Simulation summary

At the rev-vdW-DF2 level, the band of the Si-O stretch of OH bonded to Si (mixed with the bend of OH bonded to Si; motion of the slab's own bonds; 5 modes per cell) at the reacting site before the step O-H* + Hf(MeCp)2Me(OMe) → O-Hf(MeCp)Me(OMe)* + MeCpH on OH-terminated α-cristobalite SiO2(101) with 4.9 single Si-OH groups per nm² (1.6 nm² supercell) (remark: not checked against measurements) shows an IR band intensity per simulation cell (electric field along the surface normal) of 320 km/mol.